First-principles data

RPBE on rescaled r2SCAN geometries predicts that O bound to the Ti vacancy in titanium aluminide (P4/mmm, no. 123) (O next to 2 Al and 3 Ti, including the vacancy's formation, O taken from O2 gas, removed Ti referred to the pure element) (remark: not checked against measurements; run without spin, though r2SCAN would give the crystal moments) has a solution energy E$_{sol}$ excluding zero-point energy of -1.68 eV and a heat of solution with the ZPE correction calculated in r2SCAN of -1.65 eV.
DFT (r2SCAN) predicts that Ru on C's site in Ta2C (P-3m1) (rich limits set by the pure elements or spontaneous vacancies, ignoring other compounds) (remark: not checked against measurements) has a defect formation energy of dissolved Ru, Ta-rich chemical potentials, bulk Ru reference of 5.02 eV and a defect formation energy of dissolved Ru, C-rich chemical potentials, bulk Ru reference of 7.21 eV.
DFT (r2SCAN) gives H bound to the V vacancy in vanadium aluminum carbide (P6$_3$/mmc, no. 194) (H next to 3 V, one Al atom moved from its own site to a site of V, including the vacancy's formation, H taken from H2 gas, removed V referred to the pure element) (remark: not checked against measurements) a solution energy E$_{sol}$ excluding zero-point energy of 3.41 eV and a heat of solution with zero-point correction of 3.48 eV.
PBEsol on r2SCAN geometries gives $\mathrm{Zn_{Ru}}$ in ruthenium aluminide (Pm$\bar{3}$m, no. 221) (remark: not checked against measurements) a Zn impurity formation energy, referenced to bulk Zn and bulk Ru of 0.42 eV.
rev-vdW-DF2 on r2SCAN+rVV10 geometries predicts that one H2 molecule in densified vitreous SiO$_2$ (at one cell's lowest site, centred 3 Å from the nearest atom of the undisturbed glass, closest contact H to O 2.84 Å) (remark: not checked against measurements; the glass is a bond-switching model) has a binding energy of the dissolved species in the host (free gas as zero, negative if bound) of -0.14 eV.
DFT (r2SCAN) gives $\mathrm{Fe_{Ti}}$ in titanium trialuminide (I4/mmm, no. 139) (remark: not checked against measurements) a Fe impurity formation energy, referenced to bulk Fe and bulk Ti of 1.49 eV.
rev-vdW-DF2 on r2SCAN+rVV10 geometries gives one Cl2 molecule in a-SiOCN containing 11 at.% H (Si$_{40}$O$_{40}$N$_{18}$C$_{10}$H$_{14}$ cell) (at one cell's lowest site, centred 3.14 Å from the nearest atom of the undisturbed glass, closest contact Cl to H 2.40 Å) (remark: not checked against measurements; the glass is a bond-switching model; for the intact gas, which may also react with the glass) a binding energy of the dissolved species in the host (free gas as zero, negative if bound) of -0.79 eV.
PBEsol on r2SCAN geometries predicts that one excess Ba atom in methyl-terminated silicate glass (SiCOH) having 2 methyl groups per 3 Si atoms (charge 0, mean over cells' lowest sites) (remark: not checked against measurements; the glass is a bond-switching model) has an E$_{sol}$ vs. bulk Ba of -0.03 eV and an E$_{sol}$ (ref. free Ba atom) of -2.15 eV.
r2SCAN+rVV10 predicts that one Ne atom in a-C:H network whose H atomic fraction is 36% (represented by C$_{96}$H$_{54}$) (at one cell's lowest site, centred 2.38 Å from the nearest atom of the undisturbed glass, closest contact Ne to H 2.43 Å) (remark: not checked against measurements; the glass is a bond-switching model) has a binding energy of the dissolved species in the host (free gas as zero, negative if bound) of -0.08 eV and a change in zero-point energy on dissolution of 0.02 eV.
HSE06 on r2SCAN geometries predicts that an extra Ga atom in organosilicate glass (SiCOH) with one methyl group to each Si (charge +1, Fermi level at mid-gap, mean over cells' lowest sites) (remark: not checked against measurements; the glass is a bond-switching model) has an E$_{sol}$ (ref. free Ga atom) of -1.22 eV.
RPBE on r2SCAN geometries predicts that $\mathrm{Mo_{W}}$ in tungsten disilicide (I4/mmm, no. 139) (remark: not checked against measurements; may not be converged with the cell's size) has a Mo impurity formation energy, referenced to bulk Mo and bulk W of -0.48 eV.
r2SCAN+rVV10 on rescaled r2SCAN geometries gives N bound to the Ta vacancy in tantalum carbide (Fm$\bar{3}$m, no. 225) (N next to 5 Ta, host C displaced off the lattice sites, including the vacancy's formation, N taken from NH3 with release of H2, removed Ta referred to the pure element) (remark: not checked against measurements) a solution energy E$_{sol}$ excluding zero-point energy of 5.59 eV and a heat of solution with the ZPE correction calculated in r2SCAN of 5.15 eV.
PBEsol on r2SCAN geometries predicts that $\mathrm{Au_{i}}$ in nickel monosilicide (Pnma, no. 62) (remark: not checked against measurements; it pushes an atom of Ni off its site) has an impurity formation energy of Au with μ_Au = E$_{bulk}$(Au) of 2.19 eV.
DFT (r2SCAN) predicts that $\mathrm{H_{i}}$ in tungsten (Im$\bar{3}$m, no. 229) (most stable site, H next to 4 W, H taken from H2 gas) has a solution energy E$_{sol}$ excluding zero-point energy of 0.94 eV and a heat of solution with zero-point correction of 1.07 eV.
DFT (r2SCAN) predicts that $\mathrm{H_{i}}$ in ruthenium monosilicide (Pm$\bar{3}$m, no. 221) (most stable site, H next to 2 Ru and 2 Si, H taken from H2 gas) (remark: not checked against measurements) has a solution energy E$_{sol}$ excluding zero-point energy of 1.91 eV and a heat of solution with zero-point correction of 2.00 eV.
DFT (r2SCAN) gives an Mg atom dissolved interstitially in amorphous TiSi (relaxed from the largest voids, mean over sites) (remark: not checked against measurements; a learned potential made the glass) an E$_{sol}$ vs. bulk Mg of 1.09 eV.
DFT (r2SCAN) predicts that C bound to the Zr vacancy in zirconium nitride (Fm$\bar{3}$m, no. 225) (C next to 1 N, host N displaced off the lattice sites, including the vacancy's formation, C taken from diamond, removed Zr referred to the pure element) (remark: not checked against measurements) has a solution energy E$_{sol}$ excluding zero-point energy of 5.57 eV.
RPBE on r2SCAN geometries predicts that W on Al's site in NiAl (Pm-3m) (remark: not checked against measurements) has a W impurity formation energy, referenced to bulk W and bulk Al of 2.24 eV.
HSE06 on r2SCAN geometries predicts that an added Li atom in a-SiN:H (H content 20 at.%) (charge +1, Fermi level at mid-gap, mean over cells' lowest sites) (remark: not checked against measurements; the glass is a bond-switching model; the glass settled further in some cells) has an E$_{sol}$ (ref. free Li atom) of -2.86 eV.
RPBE on rescaled r2SCAN geometries predicts that interstitial H in VC (Fm-3m) (most stable site, H next to 1 C, H taken from H2 gas) (remark: not checked against measurements; run without spin, though r2SCAN would give the crystal moments) has a solution energy E$_{sol}$ excluding zero-point energy of 1.71 eV and a heat of solution with the ZPE correction calculated in r2SCAN of 1.86 eV.
r2SCAN+rVV10 predicts that one triplet O2 molecule in HfSiO$_4$ (amorphous) (at one cell's lowest site, centred 2.68 Å from the nearest atom of the undisturbed glass, closest contact O to O 2.68 Å) (remark: not checked against measurements; a learned potential made the glass; the search can miss sites where the gas takes an electron or reacts) has a binding energy of the dissolved species in the host (free gas as zero, negative if bound) of -0.20 eV and a change in zero-point energy on dissolution of 0.04 eV.
DFT (r2SCAN) predicts that an extra sodium atom in organosilicate glass (SiCOH) with one methyl group per three Si (charge +1, Fermi level at mid-gap, mean over cells' lowest sites) (remark: not checked against measurements; the glass is a bond-switching model) has an E$_{sol}$ vs. bulk Na of -1.44 eV and an E$_{sol}$ (ref. free Na atom) of -2.52 eV.
RPBE gives H at a vacancy trap site in cobalt (P6$_3$/mmc, no. 194) (ferromagnetic, H next to 5 Co, including the vacancy's formation, H taken from H2 gas) (remark: not checked against measurements) a solution energy E$_{sol}$ excluding zero-point energy of 1.81 eV and a heat of solution with zero-point correction of 1.83 eV.
PBEsol on r2SCAN geometries predicts that an Cu atom dissolved interstitially in amorphous GeSe (charge +1, Fermi level at mid-gap, mean over cells' lowest sites) (remark: not checked against measurements; a learned potential made the glass) has an E$_{sol}$ vs. bulk Cu of -0.03 eV and an E$_{sol}$ (ref. free Cu atom) of -4.11 eV.